r²SCAN+rVV10 predicts that the reaction O-SiH3* + tBuOH → O-SiH2(OtBu)* + H2 (co-reactant's ligand exchange; following O-H* + SiH3(NiPr2) → O-SiH3* + HNiPr2; the grafted Si is bonded to one O of the surface) on α-cristobalite SiO2(101) with 4.9 single silanols per nm² (1.63 nm² cell) has a lower bound on the transition state's imaginary frequency of 809 cm-1.

r²SCAN+rVV10 predicts that the reaction Cl* + H* → HCl(g) (recombinative desorption) at the two atoms of one dimer (Ge-Cl and Ge-H) on otherwise clean Si(001)-2×1, with its top three layers of Ge (lateral cell area of 2.36 nm²) has a lower bound on the transition state's imaginary frequency of 267 cm-1.